Computed values

RuCo [P3m1, trigonal], (0001) biaxial strain, ε = -2% by PBEsol → volume 11.6 Å3/atom
KBiZr2O6 [P4/mmm] by PBEsol → volume 13.9 Å3/atom
ZnHg3S4 [Cm, monoclinic] by PBEsol → mass per unit volume 6.920 g/cc, average nearest-neighbor distance 2.437 Å, a-axis length 15.08 Å, b-axis length 4.054 Å, unit cell dimension c 7.045 Å, lattice parameter β (conventional cell) 117.6 °
CuGaTi2O6 [P4/mmm, tetragonal] by MACE-MPA-0 (machine-learned potential) → E_form -1.87 eV atom⁻¹